Formula & Case & Functional & Remark & Result \\
\hline
β-ZrF4(100) with one added ZrF4 unit & ligand transfer F* + SiCl4 → Cl* + SiFCl3, which hands Cl to the added Zr atom (originally bonded to 6 F; already with 2 Cl in place of as many F), 1.54 nm² cell & r2SCAN+rVV10 & the product has a lower form & length of the newly formed Cl-Zr bond in the product 2.35 Å \\
gaseous BH2N(C(CH3)(NCH(CH3)2))(CH(CH3)2) & 10 Pa in 100 Pa of N2 & unimolecular rate theory on ωB97M(2)//PBE0-D3(BJ) & the same calculation in ωB97M-V missed its lab check on main-group rates; faster routes may be missing & log10 of an upper bound on the total one-step unimolecular decomposition rate in s⁻¹ at 300 °C -2.7; log10 of an upper bound on the total one-step unimolecular decomposition rate in s⁻¹ at 400 °C 0.5 \\
hydroxylated monoclinic ZrO2(001), with 7.5 bridging OH per nm² & reaction O-H* + O-Hf(C5H5)(NMe2)2* → (O)2Hf(C5H5)(NMe2)* + HNMe2 (later ligand exchange; following O-H* + HfCp(NMe2)3 → O-Hf(C5H5)(NMe2)2* + HNMe2; the grafted Hf is bonded to two O and one OH of the surface), 1.07 nm² cell & HSE06-D3(BJ)//r2SCAN+rVV10 & r2SCAN+rVV10 missed its lab check on barriers; the path ends above the lowest product, and the step's own rise may be far lower & overall energy barrier including desorption (largest rise from any state to a later one) 0.87 eV \\
Si–O bond cleavage in SiF$_3$-OSi(OH)$_3$ (a cluster model of SiO$_2$) by H$_3$PO$_4$ together with H$_3$O⁺ in aqueous solution & 3 further explicit waters, etchant at 1 mol/L, its parts already together, associative path & LC-ωPBE-D3(BJ)/SMD//B3LYP-D4 & this method missed its lab check & free energy of activation ΔG$_{act}$ (25 °C, max. rise from reactants or any prior minimum) 58.4 kJ/mol; base-10 logarithm of the per-bond Eyring rate in s⁻¹ at 25 °C and a pre-associated etchant concentration of 1 mol L⁻¹ 2.6 \\
the reaction CHNH* → CH* + NH* on Al/Ru-terminated RuAl(110) & - & optB88-vdW//rev-vdW-DF2 & not checked against measurements & reaction energy for separately adsorbed reactants and products -0.54 eV \\
amorphous Ga-Zn-O with Ga:Zn = 2:1 & Ga atom (bonded to 4 O; 3.73 Å from the defect) at an O vacancy holding one H (charge +1; as H on metal; the missing O was bonded to 2 Ga and 1 Zn; nearest metals Ga at 1.8 Å, Zn at 2.1 Å, Ga at 2.7 Å, Ga at 3.6 Å and Ga at 3.6 Å) & r2SCAN & not checked against measurements; a learned potential made the glass; without the cell's charged background, about 0.2 eV higher per unit of positive charge; with the core hole its sign may differ & initial-state Ga 1s core-level shift (CLS) from the mean Ga binding energy in the defect-free film 0.47 eV; Ga 1s binding energy shift in the initial-state approximation, relative to the same atom without the defect 0.16 eV \\
bare InP(110) following bromine adsorption, 8.2 × 10¹⁴ cm⁻² Br added & removal of one surface atom as InBr(g), 1.47 nm² cell & rev-vdW-DF2//r2SCAN+rVV10 & not checked against measurements; a rebuilt layer, which a real surface needn't reach; an upper bound & E$_{rem}$, lowest value among the sites found, any ligands sourced from the surface 2.37 eV \\
amorphous In-Ga-Zn oxide (In:Ga:Zn = 1:1:2) & O atom (neighbours Zn at 1.96 Å (which has 3 O), Zn at 2.02 Å (4 O), In at 2.19 Å (6 O), Ga at 2.23 Å (6 O), In at 2.37 Å (4 O); 3.15 Å from the defect) at an O vacancy with one H 3.1 Å away (charge 0; as H on metal; the missing O was bonded to 2 Ga and 1 Zn; the metals nearest to the vacant site are In at 1.9 Å, Zn at 2.2 Å, Ga at 2.7 Å, In at 3.0 Å and Ga at 3.1 Å) & r2SCAN & a learned potential made the glass; it may ionize in a larger cell; this form is never the stable one in HSE06 & local s spin magnetization inside the PAW sphere 0.011 electrons; p component of the local spin magnetization in the PAW sphere 0.087 electrons \\